Calculated properties

Crystal  Symmetry  Case  Method  Remark  ⟨vF⟩ [×10⁵ m/s]
monoclinic Ba3Cd2As4  C2/m  relaxed using the r2SCAN functional, b the shortest axis and a the longest  r²SCAN  without dispersion, so weakly bound layers or chains may lie too far apart; its Fermi surface is small, so slight doping could change this greatly; it has a gap, or nearly one, in some functional, so may be no metal  2.92
WNiP2  P63/mmc  r2SCAN structure  GGA-PBEsol  -  5.14
hexagonal Na  P63/mmc  r2SCAN-optimized geometry  GGA-PBEsol  -  10.3
MgGa  I41/a  r2SCAN structure  r2SCAN + SOC  -  8.39
Mg5Tl2  Ibam  r2SCAN structure, axes c < a < b  r²SCAN  -  8.83
tetragonal Zr2Ni2Sn  P42/mnm  r2SCAN-optimized geometry  r2SCAN + SOC  -  2.91
cubic Li2AuGe  F-43m  r2SCAN-optimized geometry  LAK  -  10.8
triclinic KHg  P-1  crystal structure from r²SCAN, cell edges a, b, c in order of increasing length  r²SCAN  -  5.33